DFT results

Compound; System; Functional; Remark; Closest nonbonded contact between adsorbate H and surface In [Å]; Largest change in carbon-hydrogen bond length on adsorption [Å]; Largest C-C bond length change, adsorbed minus free molecule [Å]
C2H6/In0.5Ga0.5As(110) adsorption system with a bare substrate; coverage 0.69 per nm², intact; r2SCAN+rVV10; the alloy is an ordered stand-in; 2.62; 0.009; -0.002